{"formula": "low-density a-InGaZnO4 model with ρ = 5.24 g·cm⁻³", "case": "Ga atom (bonded to 4 O; 2.98 Å from the defect) at interstitial H (charge +1; as a hydroxyl; nearest metals Ga at 2.5 Å, Zn at 2.7 Å, In at 2.9 Å, Ga at 3.0 Å and In at 3.0 Å)", "xc": "r2SCAN", "remark": "not checked against measurements; a learned potential made the glass; without the cell's charged background, about 0.2 eV higher per unit of positive charge; with the core hole its sign may differ", "initial-state Ga 1s core-level binding energy shift relative to the Ga average in the defect-free film [eV]": 0.45, "ΔE_B(Ga 1s, initial state) with respect to the same site in the defect-free cell [eV]": 0.19}